compound	space group	lab value	method	remark	B/G ratio	longitudinal speed of sound [km s⁻¹]	shear wave velocity [km s⁻¹]	average acoustic velocity [km s⁻¹]	θ_Debye [K]	amorphous limit of the lattice thermal conductivity [W m-1 K-1]
Sc2IrCuIn4	Amm2	-	r2SCAN	metallic, and in good metals electrons carry most of the heat	2.61	4.26	2.14	2.40	264	0.65
Ag6ZnSb	P4/mmm	-	r2SCAN	metallic, and in good metals electrons carry most of the heat	5.24	3.48	1.36	1.54	175	0.50
KMnBr3	Pnma	-	r2SCAN+U+rVV10	-	1.91	3.26	1.81	2.01	197	0.41
BaSrCa2Te4	P2/m	-	r2SCAN+rVV10	-	1.63	3.82	2.22	2.46	222	0.42
Ca2ZnSnF8	P2/m	-	r2SCAN	-	3.66	5.15	2.30	2.60	325	0.96
Ta6W2Mo	C2/m	-	r2SCAN	metallic, and in good metals electrons carry most of the heat	3.01	4.47	2.15	2.41	278	0.73
Ti2FePt	P4/mmm	-	r2SCAN	metallic, and in good metals electrons carry most of the heat	2.93	4.98	2.41	2.71	330	0.91
Y2Ni2Zn	Immm	-	r2SCAN	metallic, and in good metals electrons carry most of the heat	2.71	4.61	2.29	2.57	291	0.74
AgZn2WO6	P1	-	r2SCAN	-	2.32	4.63	2.42	2.71	350	0.99
Th2S3-type Ti2O3	-	Ti2O3 (α-Al2O3 type (trigonal), R-3c): Debye temperature = 689.6 K (single crystal, 300 K, from elastic constants, from Hill average moduli, ultrasonic pulse); Ti2O3 (α-Al2O3 type, R-3c): longitudinal speed of sound = 8.523 km/s (300 K, Hill average of single-crystal constants, ultrasonic pulse), transverse speed of sound = 4.543 km/s (296 K, Hill average of single-crystal constants, ultrasonic pulse)	r2SCAN+U	-	1.52	8.72	5.16	5.71	811	2.4
Pt4CuZn3	I4/mmm	-	r2SCAN	metallic, and in good metals electrons carry most of the heat	3.04	4.32	2.07	2.32	287	0.81
Ca2IrAu3Ga4	P-4m2	-	r2SCAN	metallic, and in good metals electrons carry most of the heat	2.85	3.86	1.89	2.12	235	0.59
C2H12GaN2O11P3	Cc	-	r2SCAN+rVV10	-	2.11	5.64	3.04	3.39	485	1.5
CoAl3	Pnma	-	r2SCAN	metallic, and in good metals electrons carry most of the heat	2.25	7.00	3.70	4.13	510	1.4
CrPt6Cu	Fm-3m	-	r2SCAN	metallic, and in good metals electrons carry most of the heat	2.67	4.44	2.22	2.49	303	0.83
CaScInGa	P4mm	-	r2SCAN	metallic, and in good metals electrons carry most of the heat	1.85	4.41	2.47	2.75	288	0.64